transition-state theory on rev-vdW-DF2//r2SCAN+rVV10 (no better than guessing on published processes) predicts that the initial uptake of HfCl4 after the inhibitor dichlorodimethylsilane (100 Pa; a full layer wherever it stays) on bare W(110) vs. amorphous Si3N4, NH2 and NH densities 4.3 and 4.3 nm⁻² (precursor at 10 Pa) (remark: this method missed its lab check on sticking probabilities; first steps on ideal surfaces, not a film's selectivity; one patch of a glass that a learned potential made; the limits are for a further step that takes 1 s or no time; the slab has a lower form; this approach missed its lab check on selectivity; uptake on W(110) is rough) has a lower limit of log10 of the uptake rate on W(110) over that on Si3N4 (150 °C) of 6.5, a lower limit of log10 of the uptake rate on W(110) over that on Si3N4 (250 °C) of 3.1, a lower limit of log10 of the uptake rate on W(110) over that on Si3N4 (350 °C) of 0.7, a upper limit of log10 of the uptake rate on W(110) over that on Si3N4 (150 °C) of 17.3, a upper limit of log10 of the uptake rate on W(110) over that on Si3N4 (250 °C) of 15.1 and a upper limit of log10 of the uptake rate on W(110) over that on Si3N4 (350 °C) of 13.2.